First-principles data

| Formula | Case | Theory | Remark | Result |
|---|---|---|---|---|
| hawleyite (CdS) | Cu at the Cd position | r²SCAN | - | distance from the Cu atom to its nearest neighbour, S (charge 0) 2.34 Å; displacement of the Cu atom from the lattice site (charge 0) 0.06 Å |
| (334)[1-10] symmetric tilt grain boundary in C11b MoSi2 | - | r2SCAN + Landauer transport | this method missed its lab check on pure metals' clean boundaries; sensitive to the cell, as the crystal has few channels; may not be converged | specific resistance 18.4 fΩ m²; mean electron reflection probability 69.7 %; Landauer conductance per area 0.03793 ×10¹⁵ S/m² |
| clean Ru(0001) | reaction [C5H6O2]H* + HfCpCl3 → [C5H6O2]Hf(C5H5)Cl2* + HCl (HfCpCl3 = trichloro(cyclopentadienyl)hafnium) at a full inhibitor layer of acetylacetone (enol) (bound by Hacac → C5H7O2* + ½ H2; 2.5 per nm²), 1.57 nm² slab cell, gas phase at 10 Pa | transition-state theory on r2SCAN+rVV10 | not checked against measurements; from a constrained structure, not a true saddle; the products lie above the transition state; with estimated vibrations | log10 of the prefactor of the reaction from the adsorbed state in s⁻¹ (250 °C) 12.0; log10 of the rate constant of the reaction from the adsorbed state in s⁻¹ (250 °C) 8.3 |
| C at the S position paired with a vacancy of S across the layer in a free-standing 2H-MoS2 monolayer | - | r2SCAN+rVV10+SOC | such values missed their lab check | transition level above valence band (+1/0) -0.27 eV; transition level below conduction band (+1/0) 2.00 eV; transition level relative to the vacuum level (+1/0) -6.39 eV; transition level above valence band (0/-1) 1.51 eV; transition level below conduction band (0/-1) 0.22 eV; transition level relative to the vacuum level (0/-1) -4.61 eV |